Calculated properties

Crystal & Space group & Method & Result \\
\hline
fassinaite (Pb$_{2}$(CO$_{3}$)(S$_{2}$O$_{3}$)) & - & r²SCAN + SOC & spin splitting ΔE$_{VB}$ 0.00 meV; k-linear spin-splitting coefficient of the valence band 0.00 eV Å; spin splitting of the conduction band 0.00 meV; conduction-band spin-splitting constant α 0.00 eV Å \\
Fr$_{2}$AgBr$_{5}$ & #107 & r²SCAN+rVV10 shifted to the HSE06 gap & ordinary refractive index at 589 nm 1.33; refractive index n in the crystallographic c direction at λ = 589 nm 1.21 \\
CaIrZnSn & #36 & DFT (r2SCAN) & 5p-projected electron count per Sn site in the occupied bands 3.4; occupied Sn 5p band center relative to the Fermi level -3.04 eV \\
iridium & #166 & DFT (r2SCAN) & R at λ = 450 nm 75 %; R at λ = 550 nm 73 %; R at λ = 633 nm 74 %; R at λ = 650 nm 74 % \\